Simulation summary

| compound | symmetry | system | method | remark | result | expt. |
|---|---|---|---|---|---|---|
| Ba₂CaZn₃O₃S₃ | R3 | - | r2SCAN+D3(BJ)-ATM | - | hole effective mass (harmonic mean over directions) 0.535 m₀; highest Gamma-point phonon wavenumber of the calculated cell 550.1 cm^-1; E_mix (ref. BaZnOS and CaZnOS, both P3m1) -5.347 meV per atom | - |
| Ni₆Ga₄MgAl | I4/mmm | - | PBEsol+DMFT | - | computed energy band gap 0.0 eV | - |
| CaRh₃InGe | P-6m2 | - | WC | doubtful | density of electronic states g(E) within roughly 0.2 eV on either side of the Fermi level 0.661 states/eV per atom | - |
| Mg₃InSc₄Ni₂ | Amm2 | - | PBEsol | doubtful: the cell and its end members may not have kept one structure | E_mix (ref. Mg₂Sc₂Ni and In₂Sc₂Ni, both I4/mmm) -49.86 meV per atom | - |
| BaSn₃O₄ | P-62c | - | PBEsol | - | Debye temperature from elastic constants 234.0 K | - |
| In₂GaN₃ | P-3m1 | uniaxially strained by +1.5% along [0001] | GW (G0W0 from HSE06) | - | computed smallest direct gap 1.556 eV | - |
| HfAuGa | F-43m | - | GW (G0W0 from r2SCAN) | - | computed energy band gap 0.8 eV | - |
| anticotunnite lithium sulfide | - | -0.5% (100) biaxial strain | r2SCAN | doubtful: two programs disagree under PBEsol | c lattice constant 7.187 Å; avg. NN distance rNN 2.416 Å | - |
| BaMgSi3 | I-4m2 | - | HISS | - | computed energy band gap 0.0 eV | - |
| CsKH₂S₂ | Pm | - | r2SCAN | - | density ρ 2.377 g/cm³; avg. NN distance rNN 1.920 Å; average distance from K to its 3 nearest neighbors 3.096 Å; average distance from Cs to its 3 nearest neighbors 3.060 Å | - |
| 2H-SiC | P63mc | +2.4% biaxial strain in the (11-20) plane | r2SCAN | - | unit-cell parameter a 3.126 Å; c lattice constant 5.169 Å; density ρ 3.089 g/cm³; avg. NN distance rNN 1.898 Å; shortest Si–X distance (X in the first shell) 1.898 Å; longest Si bond length in the first coordination shell 1.938 Å | unstrained SiC (2H, P63mc): a = 3.08 Å (approximate value); unstrained SiC (α (2H), P63mc): density 3.18 g/cm³ (single crystal, whiskers) |
| Ga4AlN4As | I-4m2 | - | r2SCAN-L | - | density of electronic states g(E) within roughly 0.2 eV on either side of the Fermi level 0.080 states/eV per atom | - |
| TaCoCuAl | F-43m | - | PBEsol | without LO-TO splitting | top zone-centre optical mode 304 cm^-1 | - |
| BaZn | P4/mmm | with the lattice vectors of BaMg | HISS | - | computed energy band gap 0.0 eV | - |
| Sc₂TeSe₃ | Cm | - | PBEsol | - | computed energy band gap 0.0 eV | - |
| Au₂Si | Cmcm | - | LDA | doubtful: it includes the strain energy of another functional's geometry | ΔE (vs. Fm-3m phase) 67.30 meV per atom | - |